the reaction MoO(CH3)Cl2* → MoOCl2* + CH3* on Mo(110) by harmonic transition-state theory on rev-vdW-DF2 (remark: this method missed its lab check on barriers; a bond is so stretched that an adsorbate may be little more than its pieces; the barrier may be far too high, as the path may not begin at the reactant's lowest pose; further bonds break past the saddle) → decadic logarithm of the forward rate coefficient in s⁻¹ at 200 °C 9.1, decadic logarithm of the forward rate coefficient in s⁻¹ at 300 °C 9.7, decadic logarithm of the forward rate coefficient in s⁻¹ at 400 °C 10.1
step from cyclo[C(CHCH)CHCHCHCHCH]* and O* (initial state) to cyclo[C(CHC)CHCHCHCHCH]* and OH* (final state) on the Ru(10-15) facet by harmonic transition-state theory on RPBE//rev-vdW-DF2 → log10 k_fwd (s⁻¹ per site, unit coverages) at 200 °C -0.5, log10 k_fwd (s⁻¹ per site, unit coverages) at 300 °C 1.9, log10 k_fwd (s⁻¹ per site, unit coverages) at 400 °C 3.6, common logarithm of the rate constant of the back reaction in s⁻¹ per site, at 300 °C and unit coverages 0.8